{"compound": "H3PO4-mediated Zr–O bond scission in the ZrO2 model cluster Zr(OH)3-OZr(OH)3 in water", "system": "extra explicit H2O: 3, etchant: 1 mol/L, path: alternative to lowest found, mechanism: metal binds incoming group first", "method": "ωB97M-V/SMD//B3LYP-D4", "remark": "this method missed its lab check; the metal has fewer neighbors than in many solids, so may react far more easily than its film; the metal may hold too few waters; ωB97M-V's barriers on metals are below measured ones; forms with a further bridge, which can be much lower, were left out", "overall free-energy barrier ΔG‡ (25 °C, largest climb from the reactants or any earlier minimum) [kJ mol⁻¹]": 58.7}
{"compound": "WO2(OH)-OWO2OH + NH2OH(aq) (W–O cleavage, attack via the etchant's O, WO3 cluster model)", "system": "extra explicit H2O: 3, etchant: 1 mol/L, path: alternative to lowest found, mechanism: metal binds incoming group first", "method": "ωB97M-V/SMD//B3LYP-D4", "remark": "this method missed its lab check; the metal has fewer neighbors than in many solids, so may react far more easily than its film; the metal may hold too few waters; ωB97M-V's barriers on metals are below measured ones; forms with a further bridge, which can be much lower, were left out", "overall free-energy barrier ΔG‡ (25 °C, largest climb from the reactants or any earlier minimum) [kJ mol⁻¹]": 47.5}
{"compound": "HF2⁻ attack on a Si(OSiH3)F2-OSiH3 cluster representing SiO2 with Si–O bond rupture in aqueous medium", "system": "6 additional explicit water molecules, 1 M etchant, associative pathway, not the lowest path found", "method": "PBE0-D3(BJ)/SMD//B3LYP-D4", "remark": "this method missed its lab check", "overall free-energy barrier ΔG‡ (25 °C, largest climb from the reactants or any earlier minimum) [kJ mol⁻¹]": 42.2}
{"compound": "the aqueous cleavage of the Si-O bond of SiF-O at a bridgehead of the cage Si(OSiH2O)3SiH (a cluster model of SiO2) by H3PO4", "system": "3 further explicit waters, etchant at 1 mol/L, associative path", "method": "ωB97M-V/C-PCM//B3LYP-D4", "remark": "this method missed its lab check", "overall free-energy barrier ΔG‡ (25 °C, largest climb from the reactants or any earlier minimum) [kJ mol⁻¹]": 68.1, "log10 of the reaction rate per bond in 1/s from the Eyring equation at 25 °C with 1 M etchant": 0.9}
{"compound": "aqueous cleavage of the P-O bond of PO(OH)2-OPO(OH)2 (a cluster model of phosphosilicate glass) by F⁻", "system": "with 3 extra explicit water molecules and 1 M etchant, via an associative route", "method": "ωB97M-V/C-PCM//B3LYP-D4", "remark": "this method missed its lab check", "overall free-energy barrier ΔG‡ (25 °C, largest climb from the reactants or any earlier minimum) [kJ mol⁻¹]": 88.6, "log10 of the reaction rate per bond in 1/s from the Eyring equation at 25 °C with 1 M etchant": -2.7}
{"compound": "aqueous cleavage of the Si-Si bond of Si(NH2)3-SiH3 (a cluster model of silicon-rich nitride) by OH⁻", "system": "with 3 extra explicit water molecules and 1 M etchant, via an associative route", "method": "ωB97M-V/SMD//B3LYP-D4", "remark": "this method missed its lab check", "overall free-energy barrier ΔG‡ (25 °C, largest climb from the reactants or any earlier minimum) [kJ mol⁻¹]": 57.8, "log10 of the reaction rate per bond in 1/s from the Eyring equation at 25 °C with 1 M etchant": 2.7, "log10 k_Eyring (second order, per bond, k in L mol⁻¹ s⁻¹, dilute limit, 25 °C)": 2.7}
{"compound": "H3PO4-mediated Sc–O bond scission in the Sc2O3 model cluster ScF2(H2O)-OSc(OH)2(H2O) in water", "system": "extra explicit H2O: 3, etchant: 1 mol/L, path: alternative to lowest found, mechanism: metal binds incoming group first", "method": "LC-ωPBE-D3(BJ)/SMD//B3LYP-D4", "remark": "this method missed its lab check; the metal has fewer neighbors than in many solids, so may react far more easily than its film; the metal may hold too few waters; ωB97M-V's barriers on metals are below measured ones; forms with a further bridge, which can be much lower, were left out", "overall free-energy barrier ΔG‡ (25 °C, largest climb from the reactants or any earlier minimum) [kJ mol⁻¹]": 46.4}
{"compound": "F⁻ attack on SiH2(OSiH3)–OSiH3 (molecular model of hydrogen silsesquioxane) in water with cleavage of the Si–O bond", "system": "with 3 extra explicit water molecules and 1 M etchant, via an associative route", "method": "ωB97M-V/C-PCM//B3LYP-D4", "remark": "this method missed its lab check; rough, as its top isn't a saddle", "overall free-energy barrier ΔG‡ (25 °C, largest climb from the reactants or any earlier minimum) [kJ mol⁻¹]": 67.5, "log10 of the reaction rate per bond in 1/s from the Eyring equation at 25 °C with 1 M etchant": 1.0}
{"compound": "Si–H bond-breaking reaction of the model silicon cluster SiH(SiH3)F-H with OH⁻ in water", "system": "3 additional explicit water molecules, 1 M etchant, associative pathway, not the lowest path found", "method": "DLPNO-CCSD(T)/CBS//B3LYP-D4 plus ωB97M-V/SMD solvation", "remark": "this method missed its lab check; rough, as a constrained structure stands in for a saddle", "overall free-energy barrier ΔG‡ (25 °C, largest climb from the reactants or any earlier minimum) [kJ mol⁻¹]": 55.1}
{"compound": "aqueous Si-O bond cleavage of SiF3-OAl(OH)3⁻ (Al silicate cluster model) by H3PO4", "system": "with 3 extra explicit water molecules and 1 M etchant, via an associative route", "method": "ωB97M-V/SMD//B3LYP-D4", "remark": "this method missed its lab check; the metal has fewer neighbors than in many solids, so may react far more easily than its film; the metal may hold too few waters; forms with a further bridge, which can be much lower, were left out", "overall free-energy barrier ΔG‡ (25 °C, largest climb from the reactants or any earlier minimum) [kJ mol⁻¹]": 38.1, "log10 of the reaction rate per bond in 1/s from the Eyring equation at 25 °C with 1 M etchant": 6.1}
{"compound": "rupture of the Ga–O linkage of Ga(OH)2(H2O)–OSi(OH)3 (a molecular model of gallium silicate) on reaction with H3PO4 in water", "system": "3 additional explicit H₂O, etchant at 1 mol L⁻¹, path starting with binding of the new group at the metal center", "method": "r2SCAN-D4/SMD//B3LYP-D4", "remark": "this method missed its lab check; the metal has fewer neighbors than in many solids, so may react far more easily than its film; the metal may hold too few waters; ωB97M-V's barriers on metals are below measured ones; forms with a further bridge, which can be much lower, were left out", "overall free-energy barrier ΔG‡ (25 °C, largest climb from the reactants or any earlier minimum) [kJ mol⁻¹]": 28.4, "log10 of the reaction rate per bond in 1/s from the Eyring equation at 25 °C with 1 M etchant": 7.8}
{"compound": "wet-etch step in which H3PO4 and H3O⁺ in water jointly break the Si-O bond of the SiO2 cluster model Si(OSiH3)3-OH", "system": "3 extra explicit H2O, [preassociated etchant] = 1 M, associative mechanism", "method": "r2SCAN-D4/SMD//B3LYP-D4", "remark": "this method missed its lab check", "overall free-energy barrier ΔG‡ (25 °C, largest climb from the reactants or any earlier minimum) [kJ mol⁻¹]": 67.8, "common logarithm of the transition-state theory (TST) rate per bond per second with 1 molar pre-associated etchant at 25 °C": 0.9}